Simulation summary

Mn2GeO4 [I-42d, no. 122] by r2SCAN meta-GGA → elastic shear modulus 23 GPa, Young's modulus (Y) 65 GPa
betaII-VLi3O4 by r2SCAN meta-GGA → elastic shear modulus 36 GPa, Young's modulus (Y) 93 GPa
Mn3CTe [P-4m2, no. 115] by r2SCAN meta-GGA → elastic shear modulus 43 GPa, Young's modulus (Y) 108 GPa
VBi2LiO6 [Cc, no. 9] by r²SCAN+rVV10 → elastic shear modulus 25 GPa, Young's modulus (Y) 64 GPa
cubic antiperovskite Mg3PN by r2SCAN meta-GGA → elastic shear modulus 86 GPa, Young's modulus (Y) 200 GPa
TaMgLaCaO6 [R3, no. 146] by r2SCAN meta-GGA → elastic shear modulus 82 GPa, Young's modulus (Y) 206 GPa
SrAs2O6 [P6_3/mcm, no. 193] by r²SCAN+rVV10 → elastic shear modulus 64.1 GPa, Young's modulus (Y) 165 GPa
Fe9(OH)27·5H2O [P1, no. 1] by r²SCAN+U+rVV10 → elastic shear modulus 42 GPa, Young's modulus (Y) 106 GPa
PdCuO2 [Cmme, no. 67] by r²SCAN+U → elastic shear modulus 41 GPa, Young's modulus (Y) 113 GPa
BeMgC [P4/nmm, no. 129] by r2SCAN meta-GGA → elastic shear modulus 119 GPa, Young's modulus (Y) 279 GPa
Na7AgPd4Te7Se [Cm] by r²SCAN+rVV10 → elastic shear modulus 11.5 GPa, Young's modulus (Y) 31 GPa
Ni6Pd8In [Fmmm] by r2SCAN meta-GGA → elastic shear modulus 60 GPa, Young's modulus (Y) 163 GPa
IrSr2O5 [P2_1/c, no. 14] by r2SCAN meta-GGA → elastic shear modulus 51 GPa, Young's modulus (Y) 130 GPa
BeMgSi2N4 [I-4, no. 82] by r²SCAN+rVV10 → elastic shear modulus 134 GPa, Young's modulus (Y) 332 GPa
corundum-type In2O3 [R-3c, no. 167] by r2SCAN meta-GGA → elastic shear modulus 68 GPa, Young's modulus (Y) 182 GPa; vs experiment: In2O3 (phase not stated): Young's modulus = 160.03 GPa (film, 298 K, crystallised by plasma bombardment at -800 V bias, on glass, 30 nm indentation depth, nanoindentation)
MnMgGe2O6 [P-3m1, no. 164] by r²SCAN+U → elastic shear modulus 63 GPa, Young's modulus (Y) 168 GPa
ZrOSe [P4/nmm, no. 129] by r²SCAN+rVV10 → elastic shear modulus 46 GPa, Young's modulus (Y) 111 GPa
MoB2O6 [Cm, no. 8] by r2SCAN meta-GGA → elastic shear modulus 13 GPa, Young's modulus (Y) 32 GPa
FeMnCeB6 [Imm2, no. 44], NSP calculation by r2SCAN meta-GGA → elastic shear modulus 189 GPa, Young's modulus (Y) 453 GPa
TiCrCuAl [F-43m] by GGA-PBEsol → elastic shear modulus 43 GPa, Young's modulus (Y) 118 GPa
SnZn4Ge4As6Te [F-43m, no. 216] by r2SCAN meta-GGA → elastic shear modulus 39 GPa, Young's modulus (Y) 97 GPa
GaZn2AsN4 [I-42m, no. 121] by r2SCAN meta-GGA → elastic shear modulus 98 GPa, Young's modulus (Y) 249 GPa
Ru2Mn [Cmcm, no. 63] by GGA-PBEsol → elastic shear modulus 191 GPa, Young's modulus (Y) 482 GPa
CoI4O12 [P2_1, no. 4] by r²SCAN+U → elastic shear modulus 16 GPa, Young's modulus (Y) 40 GPa